Computed values

Task: estimate the r2SCAN+rVV10 result for WSb4 [C2/c] (remark: doubtful: it includes the strain energy of another functional's geometry).
Answer: formation energy 0.32 eV/atom

Q: What does DFT-PBEsol give for Ir2AgRu4 [Imm2] (on the lattice of Ni2AgRu4)?
A: The density of states within about 0.2 eV of the Fermi level is 0.878 states/eV per atom.

Q: What does DFT-PBEsol give for ZnBe4Te5 [I-4m2, No. 119]?
A: The extinction coefficient at 193 nm is 2.769.

Task: estimate the GLLB-SC result for Li2O [Pnma, No. 62].
Answer: mean electron effective mass 0.83 m_e

Q: What does DD-RSH-CAM give for TiIn2Cl6 [P-3m1, No. 164]?
A: The computed band gap is 2.82 eV.

Q: What does DFT (LDA) give for ZrFe4Hf [F-43m, No. 216] (remark: doubtful)?
A: The volume is 13.0 Å³/atom.

Q: What does DFT-PBEsol give for Au3Ca2P [R-3m, No. 166]?
A: The density of states within about 0.2 eV of the Fermi level is 0.436 states/eV per atom.

Q: What does DFT-r2SCAN give for FeCr3Mo2 [R-3m, No. 166] (remark: doubtful: a missing or small moment may come from starting with too little spin, or none)?
A: The formation energy is 0.31 eV/atom.

Task: estimate the DFT-HSE06 result for Bi2MgK2Rb2 [R-3m, No. 166].
Answer: computed smallest direct gap 0.849 eV

Task: estimate the SOGGA result for Pr2Fe2O3Se2 [I4/mmm].
Answer: computed band gap 0.00 eV

Q: What does SevenNet-0 (machine-learned potential) give for Mn2Ge4SeTe5 [C2/m, No. 12] (remark: not the ground state)?
A: The lowest optical phonon at the zone centre (negative if imaginary) is -58.15 cm⁻¹.

Q: What does DFT-r2SCAN give for Na2SeS [P63mc] (-1.6% biaxial strain in the (10-10) plane)?
A: The hole mass (harmonic mean over directions) is 0.801 m_e, the energy relative to the unstrained cell is 2.182 meV/atom and the mean in-plane stress, positive in tension is -0.895 GPa.

Q: What does DFT-r2SCAN give for Cr2Sc2Ba3As2O5 [I4/mmm, No. 139] (-3% biaxial strain in the (100) plane, other dimensions held)?
A: The mean distance to the nearest neighbour is 2.313 Å, the shortest distance from As to its first shell of neighbours is 2.502 Å and the longest distance from As to its first shell of neighbours is 2.528 Å.

Q: What does DFT-PBEsol give for HgSn2PbSe4 [Imma, No. 74] (Imma order with 62% unlike pairs) (remark: doubtful)?
A: The density of states within about 0.4 eV of the Fermi level is 0.283 states/eV per atom.

Task: estimate the SevenNet-0 (machine-learned potential) result for BiPd6Ta [P4/mmm, No. 123].
Answer: volume 17.0 Å³/atom

Q: What does rSCAN give for KrF3 [P2_1/c, No. 14] (remark: doubtful: it includes the strain energy of another functional's geometry)?
A: The formation energy is 0.04 eV/atom.

Q: What does DFT-HSE06 give for Pd2BaTe4 [P2_1/m, No. 11]?
A: The computed smallest direct gap is 0.871 eV.

Task: estimate the MACE-MPA-0 (machine-learned potential) result for SbTeO [I4/mmm, No. 139] (remark: doubtful: it relaxed to a cell whose proportions differ from the given one's by over 8%).
Answer: volume 23.5 Å³/atom

Task: estimate the DFT-HSE06 result for CaSiF6 [R-3, No. 148] (+1% uniaxial strain along [0001]).
Answer: computed band gap 9.76 eV

Task: estimate the rVV10 result for O [Cmme, No. 67].
Answer: shear modulus (Hill average) 5.75 GPa, Young's modulus (Hill average) 15.41 GPa, energy relative to the C2/m structure -86.72 meV/atom and Poisson's ratio (Hill average) 0.339

Q: What does DFT-HSE06 give for Pb5MgSe3Te3 [P3m1] (-1.5% biaxial strain in the (11-20) plane)?
A: The volume is 29.8 Å³/atom.

Task: estimate the M06-SX result for 2H-NiBaO3 (-1% biaxial strain in the (0001) plane).
Answer: computed smallest direct gap 3.745 eV

Q: What does DFT-HSE06 give for PtNi3Cu2 [P-3m1]?
A: The density of states within about 0.4 eV of the Fermi level is 0.235 states/eV per atom, the spin polarisation near the Fermi level is -9.29 % and the largest spin moment on one atom is 1.010 μB.

Task: estimate the DFT-r2SCAN result for CrHf2N [P6_3/mmc, No. 194] (remark: not the ground state).
Answer: density of states within about 0.2 eV of the Fermi level 0.582 states/eV per atom, spin polarisation near the Fermi level 23.59 % and largest spin moment on one atom 3.097 μB